Calculated properties

Formula	Case	Theory	Remark	Binary-collision lower limit on the He ion energy needed for the threshold recoil [eV]	Binary-collision lower limit on the Ne ion energy needed for the threshold recoil [eV]	Binary-collision lower limit on the Ar ion energy needed for the threshold recoil [eV]	Binary-collision lower limit on the Kr ion energy needed for the threshold recoil [eV]	Binary-collision lower limit on the Xe ion energy needed for the threshold recoil [eV]	Minimum electron kinetic energy needed to reach the recoil threshold [keV]
clean Cu(110) surface after addition of 2.8 Br/nm²	recoil ejection of Br from the surface, primary knock-on atom Br in the topmost position, 2 Br–Cu bonds to the slab, directed along the normal toward vacuum, 0.72 nm² cell, 0 K	r2SCAN molecular dynamics	this method missed its lab check on differences between elements' cohesive energies; from the kinematics of one elastic head-on hit from behind, so not a sputtering threshold	20.8	5.88	4.26	3.79	4.02	123